Computed values

| compound | system | method | remark | result |
|---|---|---|---|---|
| amorphous HfO2 surface bearing 6.7 OH groups per nm² | reaction LaCp3 → La(C5H5)2* + C5H5* (LaCp3 = tris(cyclopentadienyl)lanthanum), A = 1.19 nm², P = 10 Pa | transition-state theory on rev-vdW-DF2//r²SCAN+rVV10 | this method missed its lab check on sticking probabilities; one patch of a glass that a learned potential made; with estimated vibrations | log10 of the rate constant from the adsorbed state in s⁻¹ at 250 °C 5.6 |
| bare Ru(0001) | reaction Cu(hfac)2 → C10HCuF12O4* + H* (by C-H scission; Cu(hfac)2 = bis(hexafluoroacetylacetonato)copper), 1.57 nm² cell | optB88-vdW//r²SCAN+rVV10 | not checked against measurements | ΔE, separated reactants → adsorbed products -4.41 eV |
| TiN(111), with a full layer of O in the places of the next N, and H on one O in three, carrying the product of O-H* + Ru(EtCp)(NC4H4) → O-Ru(EtCp)* + pyrrole | reaction Ru(EtCp)* + H2 → RuH(EtCp)* + H* (with that H on an atom that held the fragment), 0.93 nm² cell, gas at 10 Pa | transition-state theory on optB88-vdW//r²SCAN+rVV10 | not checked against measurements; the precursor's own reaction is doubtful; the product can fall back, so it assumes a further step that takes 1 s | log10(r_net / s⁻¹) per site at 150 °C, competing reactions neglected -17.0; log10(r_net / s⁻¹) per site at 250 °C, competing reactions neglected -15.8; log10(r_net / s⁻¹) per site at 350 °C, competing reactions neglected -15.0; log10(r_net / s⁻¹) per site at 450 °C, competing reactions neglected -14.4 |
| amorphous SiO2 surface bearing 4.1 OH groups per nm² | reaction O-H* + Ru(tmm)(CO)3 → O-Ru(CO)3(tmm·H)* (Ru(tmm)(CO)3 = tricarbonyl(trimethylenemethane)ruthenium) at a full inhibitor layer of octylphosphonic acid (bound by OctPO3H2 + OH* → PC8H18O3* + H2O; 4.1 per nm²), less one molecule per cell,, lateral cell area: 1.45 nm² | r²SCAN+rVV10 | not checked against measurements; one patch of a glass that a learned potential made; the reference layer relaxed to a lower form; the slab has a lower form | ΔE, separated reactants → adsorbed products 0.82 eV |
| pristine W(110) | reaction MoCl5 → MoCl4* + Cl* at a full inhibitor layer of phenol (bound by phenol → C6H5O* + ½ H2; 2.7 per nm²), less one molecule per cell,, lateral cell area: 1.48 nm² | r²SCAN+rVV10 | not checked against measurements | TS energy relative to separated reactants -4.46 eV; activation energy from the adsorbed state 0.13 eV; TS energy on the inhibited surface relative to that on the uninhibited surface, each at its best site 2.30 eV; ΔE, separated reactants → adsorbed products -5.34 eV |
| pristine Cu(110) | reaction MoO2Cl2 → MoO2Cl* + Cl* at a full inhibitor layer of (dimethylamino)trimethylsilane (bound by SiMe3(NMe2) → SiC5H14N* + ½ H2; 1.9 per nm²), A = 1.08 nm², P = 10 Pa | transition-state theory on optB88-vdW//r²SCAN+rVV10 | not checked against measurements; from a constrained structure, not a true saddle; the product can fall back, so it assumes a further step that takes 1 s; the top may be a constrained point on the way into the layer; with estimated vibrations | log10(r_net / s⁻¹) per site at 250 °C, competing reactions neglected -2.1; log10(r_net / s⁻¹) per site at 400 °C, competing reactions neglected -2.3; log10(r_net / s⁻¹) per site at 550 °C, competing reactions neglected -4.2 |